Simulation summary

Task: estimate the PBEsol (partly with r²SCAN force constants) + T-matrix and Boltzmann transport result for a rhodium dopant on an indium site ($\mathrm{Rh_{In}}$) in bixbyite indium oxide (In site with S$_{6}$ symmetry, neutral charge state) (remark: the same calculation in r2SCAN missed its lab check).
Answer: threshold defect concentration (lowering the lattice thermal conductivity at 300 K by 10%) 3e+20 cm⁻³

Task: estimate the PBE0-D3(BJ)//ωB97X-D3(BJ) result for the dissociation of TaCl$_{4}$I into TaCl$_{3}$I and Cl in the gas phase (remark: not checked against measurements).
Answer: bond dissociation energy at 0 K 3.59 eV